DFT (r2SCAN) run on In2Ti2O7 in C2/m finished: crystal density = 4.82 g/cm³, ΔE vs. competing phases = 33 meV per atom, E_coh per atom = 5.70 eV per atom
DFT (r2SCAN) run on WMn2B4 in Immm finished: crystal density = 9.37 g/cm³, E_coh per atom = 5.99 eV per atom, DOS(EF) = 0.30 per eV per atom
DD-r2SCANH with spin-orbit coupling run on Ga2HgSe3 in C2/m finished: DD-r2SCANH minimum direct gap minus fundamental gap = 0.26 eV
DFT (PBEsol) run on rock-salt LaSe in Fm-3m finished: resistivity of a square wire of width 8 nm at 300 K = 29.4 μΩ-cm
DFT (r2SCAN) run on AlPdPr in P-62m finished: enthalpy of formation = -0.8 eV per atom
hybrid DFT (HSE06) run on Se4SiZn2 in I-42m finished: calculated Eg (direct) = 3.32 eV
r2SCAN+rVV10 run on AuCs3O in P6_3/mmc finished: enthalpy of formation = -0.9 eV per atom
derived from AMSET without the carriers' screening of phonons (r2SCAN's bands fitted to HSE06's, with spin-orbit coupling), and from the phonons' Boltzmann equation (r2SCAN+rVV10) run on KPSe5Ti in C2/m finished: figure of merit zT at 600 K and optimal hole doping, with κl scaled from its 300 K value = 0.44
DFT (r2SCAN) run on As2CaZn2 in P-3m1 finished: calculated band-gap energy = 0.9 eV
r2SCAN+rVV10, from the elastic constants run on As2Rb2Sn in Ibam finished: polycrystalline P-wave velocity VP = 2.75 km/s, S-wave velocity VS of the polycrystalline aggregate = 1.33 km/s, elastic Debye temperature = 129 K
DFT (r2SCAN) run on Fe7Ni3(20-1) slab in C2/m finished: surface energy σ = 2.4 J m⁻²
DFT (r2SCAN) run on Cu6Fe2Ge3S12Zn in I-4 (remark: without scattering by spins) finished: κL along a at 300 K (BTE, r2SCAN) = 7.25 W/(m·K), r2SCAN lattice thermal conductivity κL in the b direction at 300 K from the phonon Boltzmann equation = 7.25 W/(m·K), lattice thermal conductivity κL in the c direction at 300 K from the phonon BTE with the r2SCAN functional = 6.90 W/(m·K), isotropic average of the lattice thermal conductivity tensor at 300 K without isotopic disorder (phonon Boltzmann equation, r2SCAN meta-GGA) = 7.18 W/(m·K), LTC in the direction of easiest heat flow at 300 K from the phonon Boltzmann equation at the r2SCAN level = 7.25 W/(m·K)
DFT (r2SCAN) run on CsGdS4Si in P2_12_12_1 finished: integrated molar absorption coefficient of the strongest IR line = 403 km/mol per formula unit, volume-normalised total infrared band strength = 11.31 km/mol per Å³, fraction of the total IR intensity in the strongest line = 18 %, highest Γ-point phonon frequency without LO–TO splitting = 564 1/cm
DFT (r2SCAN) run on RhAu7 in Fm-3m finished: shear modulus = 17 GPa, modulus of elasticity = 49 GPa
Boltzmann equation in r2SCAN+U run on quadruple perovskite Cu3O12Sn4Sr finished: relative contribution of phonon coherences to the lattice thermal conductivity at 300 K (BTE, r2SCAN+U) = 4.00 %, mean fractional linewidth ⟨Γ/ω⟩ at T = 300 K from the r2SCAN+U phonon Boltzmann equation = 1.10 %
DFT (r2SCAN) run on SSeTb2 in R3m (remark: 4f moments left out) finished: net magnetization = 0.0 μB per atom